When HfPdNiAl (P-6m2, no. 187) is calculated with HISS, the electronic DOS in a window of about ±0.2 eV centered on the Fermi energy is 0.415 states/eV per atom.

We ran HSE06 on a (100) slab of LaRuSn₃ (I4mm, no. 107) (thickness t = 7.1 Å) and found that its electronic DOS in a window of about ±0.2 eV centered on the Fermi energy is 0.514 states/eV per atom.

We ran PBEsol on a (110) slab of CoCr₂Se₄ (C2/m, no. 12) (thickness t = 3.4 Å) (remark: doubtful) and found that its electronic DOS in a window of about ±0.2 eV centered on the Fermi energy is 0.841 states/eV per atom, its spin polarisation in the vicinity of the Fermi level is 63.81 % and its max. atomic spin moment m_s is 2.446 μ_B.

When a (100) slab of Ag₈In₃ (C2/m, no. 12) (thickness t = 9.0 Å) is calculated with r2SCAN (remark: doubtful), the electronic DOS in a window of about ±0.2 eV centered on the Fermi energy is 0.406 states/eV per atom.

We ran PBEsol on the (110) surface of MoAl (Fd-3m) (8.7 Å film) and found that its electronic DOS in a window of about ±0.2 eV centered on the Fermi energy is 0.639 states/eV per atom.

We ran HSE06 on a (10-10) slab of Ni₆Cu₃Sn₂Sb (P-3m1, no. 164) (thickness t = 10.8 Å) and found that its electronic DOS in a window of about ±0.2 eV centered on the Fermi energy is 0.411 states/eV per atom.

When a (11-20) slab of Ni₂AuSn₄ (R-3m, no. 166) (thickness t = 10.5 Å) is calculated with r2SCAN, the electronic DOS in a window of about ±0.2 eV centered on the Fermi energy is 0.474 states/eV per atom.

We ran LDA on a (001) slab of Ba₂Mg₂ScBi₄ (C2/m, no. 12) (thickness t = 7.2 Å) (remark: doubtful) and found that its electronic DOS in a window of about ±0.2 eV centered on the Fermi energy is 0.504 states/eV per atom.